Simulation summary

Within r²SCAN+rVV10, the reaction Hf-O + HF → Hf-F + H-O of one molecule with one Hf-O bond in a-HfAl2O5 (product structure, from one representative bond of length 2.12 Å between the attacked Hf (bound to 8 O) and the departing O (bound to 3 Hf, at 90° and 95° to the bond)) (remark: a learned potential made the glass; other bonds change too; the molecule falls apart with no barrier) is found to have a Hf–O distance (attacked atom to leaving atom) of 3.11 Å, a r(Hf_attacked–F_molecule) of 2.05 Å, a F–H distance (F from the molecule, H the transferred atom) of 3.20 Å and a distance between the leaving O and the transferred H of 0.98 Å.

The reaction Hf-O + HCl → Hf-Cl + H-O of one molecule with one Hf-O bond in a-HfSiO4 (at one 1.99 Å bond picked for a low transition state, with the attacked Hf bonded to 5 O, and the leaving O to 1 Si and 1 Hf at an angle of 109° to the bond, in the product) was studied in r²SCAN+rVV10 (remark: a learned potential made the glass; other bonds change too; the attacked bond doesn't fully break), where its Hf–O distance (attacked atom to leaving atom) equals 2.22 Å, its r(Hf_attacked–Cl_molecule) equals 2.46 Å, its Cl–H distance (Cl from the molecule, H the transferred atom) equals 2.63 Å and its distance between the leaving O and the transferred H equals 0.99 Å.

The reaction Hf-O + HCl → Hf-Cl + H-O of one molecule with one Hf-O bond in a-HfO2 (at one 1.92 Å bond picked for a low transition state and for a low product, with the attacked Hf bonded to 7 O, and the leaving O to 2 Hf at an angle of 113° to the bond, in the product) was studied in r²SCAN+rVV10 (remark: a learned potential made the glass; other bonds change too; the molecule falls apart with no barrier; the attacked bond doesn't fully break), where its Hf–O distance (attacked atom to leaving atom) equals 2.07 Å, its r(Hf_attacked–Cl_molecule) equals 2.71 Å, its Cl–H distance (Cl from the molecule, H the transferred atom) equals 2.02 Å and its distance between the leaving O and the transferred H equals 0.97 Å.